Calculated properties

| Compound | Symmetry | Theory | Result |
|---|---|---|---|
| Li3CuS2 | Pn-3m | r2SCAN+rVV10 | calculated density 2.84 g/cm³; energy relative to competing phases 30 meV/atom; atomisation energy per atom 3.68 eV per atom |
| tetragonal Na3PO4 | I-42d | HSE06 hybrid DFT | computed smallest direct band-gap energy Eg,dir 6.44 eV |